{"compound": "amorphous InGaZnO4 (cooled at 3 K/ps)", "system": "O atom (bonded to 2 In and 1 Ga; 2.77 Å from the defect) at interstitial H (charge +1; as a hydroxyl; nearest metals Zn at 2.3 Å, Ga at 2.4 Å, Zn at 2.4 Å, In at 2.6 Å and Zn at 2.7 Å)", "method": "r2SCAN meta-GGA", "remark": "not checked against measurements; a learned potential made the glass; without the cell's charged background, about 0.2 eV higher per unit of positive charge; with the core hole its sign may differ", "initial-state O 1s binding-energy shift (relative to its element's mean in the defect-free film) [eV]": -0.55, "initial-state O 1s binding-energy shift (relative to the same atom without the defect) [eV]": -0.05}